Computed values

Within r²SCAN+rVV10, the reaction Si-Si + NH3 → Si-NH2 + H-Si of one molecule with one Si-Si bond in SiN:H (Si-rich, amorphous, H content 13 at.%, model Si$_{52}$N$_{56}$H$_{16}$) (single reaction site chosen for low E$_{TS}$, 2.6 Å bond, first shell of attacked Si: 2 N and 2 Si, of leaving Si: 1 N and 3 Si, θ at the leaving atom = 109°, 112° and 126° relative to the bond) (remark: this method missed its lab check on reaction energies; the glass is a bond-switching model) is found to have a Δ$_{r}$G at 25 °C and gas partial pressures of 1 bar each of -0.11 eV, a Δ$_{r}$G at 400 °C and gas partial pressures of 1 bar each of 0.53 eV and a Δ$_{r}$G at 900 °C and gas partial pressures of 1 bar each of 1.33 eV.
Within r²SCAN+rVV10, the reaction Ta-N + NH3 → Ta-NH2 + H-N of one molecule with one Ta-N bond in Ta$_{3}$N$_{5}$ (amorphous) (one scissile bond of 2.2 Å chosen for a low-energy transition state and product, 6 N around the attacked Ta, 3 Ta around the leaving N at 94° and 172° to the scissile bond) (remark: this method missed its lab check on reaction energies; a learned potential made the glass; other bonds change too; the search is unsure in glasses with a metal; the attacked bond doesn't fully break) is found to have a Δ$_{r}$G at 25 °C and gas partial pressures of 1 bar each of -0.06 eV, a Δ$_{r}$G at 400 °C and gas partial pressures of 1 bar each of 0.62 eV and a Δ$_{r}$G at 900 °C and gas partial pressures of 1 bar each of 1.49 eV.
The reaction Ge-S + H2S → Ge-SH + H-S of one molecule with one Ge-S bond in GeS$_{2}$ (amorphous) (single 2.15 Å bond picked for low TS energy, attacked Ge 3-fold coordinated by S, leaving S 2-fold coordinated by Ge, bond angle at that S 105°) was studied in r²SCAN+rVV10 (remark: this method missed its lab check on reaction energies; a learned potential made the glass; the attacked bond doesn't fully break), where its Δ$_{r}$G at 25 °C and gas partial pressures of 1 bar each equals -0.40 eV, its Δ$_{r}$G at 400 °C and gas partial pressures of 1 bar each equals 0.22 eV and its Δ$_{r}$G at 900 °C and gas partial pressures of 1 bar each equals 1.00 eV.
The reaction La-O + HBr → La-Br + H-O of one molecule with one La-O bond in La$_{2}$O$_{3}$ (amorphous) (at one representative 2.46 Å La–O bond, attacked La coordinated by 7 O, leaving O by 4 La at 104°, 106° and 135° to that bond) was studied in r²SCAN+rVV10 (remark: this method missed its lab check on reaction energies; a learned potential made the glass; other bonds change too; the search is unsure in glasses with a metal; the molecule falls apart with no barrier; the attacked bond doesn't fully break; includes a lasting rearrangement of the glass), where its Δ$_{r}$G at 25 °C and gas partial pressures of 1 bar each equals -0.63 eV, its Δ$_{r}$G at 400 °C and gas partial pressures of 1 bar each equals -0.05 eV and its Δ$_{r}$G at 900 °C and gas partial pressures of 1 bar each equals 0.69 eV.
Within r²SCAN+rVV10, the reaction Si-Si + HBr → Si-Br + H-Si of one molecule with one Si-Si bond in non-crystalline SiOₓ of composition x = 1.75 (Si$_{40}$O$_{70}$ cell) (single reaction site chosen for low E$_{TS}$, 2.37 Å bond, first shell of attacked Si: 3 O and 1 Si, of leaving Si: 3 O and 1 Si, θ at the leaving atom = 107°, 110° and 112° relative to the bond) (remark: this method missed its lab check on reaction energies; the glass is a bond-switching model) is found to have a Δ$_{r}$G at 25 °C and gas partial pressures of 1 bar each of -0.33 eV, a Δ$_{r}$G at 400 °C and gas partial pressures of 1 bar each of 0.27 eV and a Δ$_{r}$G at 900 °C and gas partial pressures of 1 bar each of 1.05 eV.
The reaction B-O + CH3OH → B-OCH3 + H-O of one molecule with one B-O bond in borophosphosilicate glass with three B and two P to 14 Si (modelled as Si28B6P4O75) (at one 1.35 Å bond picked as typical, with the attacked B bonded to 3 O, and the leaving O to 1 B and 1 Si at an angle of 149° to the bond) was studied in r²SCAN+rVV10 (remark: this method missed its lab check on reaction energies; the glass is a bond-switching model; the attacked bond doesn't fully break; the energy may include a settling of the glass), where its Δ$_{r}$G at 25 °C and gas partial pressures of 1 bar each equals 0.61 eV, its Δ$_{r}$G at 400 °C and gas partial pressures of 1 bar each equals 1.36 eV and its Δ$_{r}$G at 900 °C and gas partial pressures of 1 bar each equals 2.32 eV.
Within r²SCAN+rVV10, the reaction Al-O + CH3OH → Al-OCH3 + H-O of one molecule with one Al-O bond in LaAlO$_{3}$ (amorphous) (at one 1.78 Å bond picked for a low transition state and for a low product, with the attacked Al bonded to 4 O, and the leaving O to 3 Al and 1 La at angles of 91°, 92° and 175° to the bond) (remark: this method missed its lab check on reaction energies; a learned potential made the glass; other bonds change too; the search is unsure in glasses with a metal; the attacked bond doesn't fully break) is found to have a Δ$_{r}$G at 25 °C and gas partial pressures of 1 bar each of 0.06 eV, a Δ$_{r}$G at 400 °C and gas partial pressures of 1 bar each of 0.83 eV and a Δ$_{r}$G at 900 °C and gas partial pressures of 1 bar each of 1.82 eV.
Within r²SCAN+rVV10, the reaction Y-O + H2 → Y-H + H-O of one molecule with one Y-O bond in amorphous Y2O3 (at one 2.29 Å bond picked as typical, with the attacked Y bonded to 6 O, and the leaving O to 4 Y at angles of 99°, 114° and 120° to the bond) (remark: this method missed its lab check on reaction energies; a learned potential made the glass; other bonds change too; the search is unsure in glasses with a metal; the molecule splits at another bond first; the attacked bond doesn't fully break) is found to have a Δ$_{r}$G at 25 °C and gas partial pressures of 1 bar each of 1.54 eV, a Δ$_{r}$G at 400 °C and gas partial pressures of 1 bar each of 2.04 eV and a Δ$_{r}$G at 900 °C and gas partial pressures of 1 bar each of 2.72 eV.
The reaction Si-O + H2O → Si-OH + H-O of one molecule with one Si-O bond in amorphous TiSi2O6 (at one 1.61 Å bond picked as typical, with the attacked Si bonded to 4 O, and the leaving O to 2 Si at an angle of 155° to the bond) was studied in r²SCAN+rVV10 (remark: this method missed its lab check on reaction energies; a learned potential made the glass; other bonds change too; the search is unsure in glasses with a metal), where its Δ$_{r}$G at 25 °C and gas partial pressures of 1 bar each equals 0.37 eV, its Δ$_{r}$G at 400 °C and gas partial pressures of 1 bar each equals 1.00 eV and its Δ$_{r}$G at 900 °C and gas partial pressures of 1 bar each equals 1.79 eV.